Compound & Symmetry & System & Functional & Remark & Isotropic part of the nitrogen-14 hyperfine tensor [MHz] & Nitrogen-14 anisotropic hyperfine parameter (A∥ − a)/2 [MHz] \\
\hline
wurtzite AlN & P63mc & Hg on Al's site, charge 0, spin 1/2, about C3v symmetry, nucleus: N with 3 Al at 1.89 Å and 1 Hg at 2.27 Å, with the most spin & r²SCAN on HSE06 geometries & in a test radical the isotropic part was over 25% off the all-electron value & 31.3 & 24.9 \\